YAl7N8 in Cm, missing aluminum atom (V_Al), site 4b, x/a = 0.35, y/b = 0.25, z/c = 0.18
functional: r2SCAN with HSE06 band edges
remark: further charges may be stable
charge-state transition level (2-/3-) referenced to the VBM: 2.44 eV
charge-state transition level (2-/3-) under the CBM: 2.09 eV

ScSbSe3 in P21/m, magnesium incorporated on the scandium sublattice (Mg_Sc)
functional: HSE06
charge-state transition level (0/-) referenced to the VBM: 0.03 eV
charge-state transition level (0/-) under the CBM: 1.10 eV

germanium disulphide in P42/nmc, missing germanium atom (V_Ge)
functional: r2SCAN+rVV10 with HSE06 band edges
charge-state transition level (+/0) referenced to the VBM: 0.40 eV
charge-state transition level (+/0) under the CBM: 1.86 eV
charge-state transition level (0/-) referenced to the VBM: 1.41 eV
charge-state transition level (0/-) under the CBM: 0.86 eV
charge-state transition level (-/2-) referenced to the VBM: 1.55 eV
charge-state transition level (-/2-) under the CBM: 0.71 eV

zinc monoxide in F-43m, indium incorporated on the zinc sublattice (In_Zn)
functional: HSE06
remark: further charges may be stable
charge-state transition level (+/0) referenced to the VBM: 2.37 eV
charge-state transition level (+/0) under the CBM: 0.03 eV
lab value: ZnO (P63mc): defect level below the conduction band 63 meV, or 0.063 eV (for In, donor, dilute limit), defect level below the conduction band 63 meV (for In, donor)

AgZnVO4 in I-4, Ag on Zn's site
functional: r2SCAN with HSE06 band edges
remark: further charges may be stable
charge-state transition level (0/-) referenced to the VBM: 1.54 eV
charge-state transition level (0/-) under the CBM: 2.22 eV

wollastonite-type calcium metagermanate, chlorine incorporated on the oxygen sublattice (Cl_O), 2i position, fractional coordinates 0.23, 0.64, 0.54
functional: r2SCAN with HSE06 band edges
charge-state transition level (+/-) referenced to the VBM: 3.63 eV
charge-state transition level (+/-) under the CBM: 1.79 eV

alpha-aluminium trifluoride in R-3c, aluminum self-interstitial (Al_i)
functional: HSE06
remark: further charges may be stable
charge-state transition level (3+/+) referenced to the VBM: 6.10 eV
charge-state transition level (3+/+) under the CBM: 4.42 eV
charge-state transition level (+/-) referenced to the VBM: 9.45 eV
charge-state transition level (+/-) under the CBM: 1.07 eV

Li3AlF6 in Pna21, interstitial F
functional: DD-RSH-CAM
charge-state transition level (+/0) referenced to the VBM: 3.24 eV
charge-state transition level (+/0) under the CBM: 12.32 eV
charge-state transition level (0/-) referenced to the VBM: 6.00 eV
charge-state transition level (0/-) under the CBM: 9.57 eV

α-Al2O3 in R-3c, Si on Al's site next to interstitial O
functional: r2SCAN
charge-state transition level (2+/+) referenced to the VBM: 0.15 eV
charge-state transition level (+/-) referenced to the VBM: 3.07 eV
charge-state transition level (-/3-) referenced to the VBM: 6.60 eV

ScSe2 in C2/m, iodine incorporated on the selenium sublattice (I_Se), 4i position, fractional coordinates 0.19, 0, 0.72
functional: r2SCAN with HSE06 band edges
charge-state transition level (+/0) referenced to the VBM: 0.88 eV
charge-state transition level (+/0) under the CBM: 0.02 eV

Zn2GeSiP4 in I-4, carbon incorporated on the phosphorus sublattice (C_P)
functional: HSE06
charge-state transition level (0/-) referenced to the VBM: 0.04 eV
charge-state transition level (0/-) under the CBM: 1.85 eV

ZnGa3ON3 in P1, carbon incorporated on the nitrogen sublattice (C_N), site 1a: 0.49 0.5 0.19
functional: r2SCAN with HSE06 band edges
charge-state transition level (0/-) referenced to the VBM: 1.00 eV
charge-state transition level (0/-) under the CBM: 1.61 eV